{"compound": "Si", "system": "substitutional Ni atom (Ni_Si), charge -2, spin 1, about C3v symmetry, nucleus: Si with 4 Si at 2.33 to 2.36 Å, 3.75 Å from the atom with the most spin, mean of 3 alike", "method": "PBEsol on HSE06 geometries", "remark": "the isotropic part lacks core polarization", "Fermi-contact hyperfine coupling a for silicon-29 [MHz]": -10.4, "silicon-29 dipolar hyperfine coupling constant (A∥ − A_iso)/2 [MHz]": -1.45}